* Fe3Mn (space group #221): revTPSS density of states within about 0.2 eV of the Fermi level 1.210 states/eV per atom, mean Fermi velocity 2.536 10⁵ m/s, spin polarisation near the Fermi level -25.89 %, largest spin moment on one atom 3.012 μB
* Be2Hf (space group #191): DFT (r2SCAN) density of states within about 0.2 eV of the Fermi level 0.488 states/eV per atom, mean Fermi velocity 5.565 10⁵ m/s, Drude plasma energy (mean over directions) 5.542 eV, Drude plasma energy (in the basal plane) 5.062 eV, Drude plasma energy (along c) 6.395 eV, resistivity times mean free path, ρλ (mean over directions) 9.035 10⁻¹⁶ Ω m²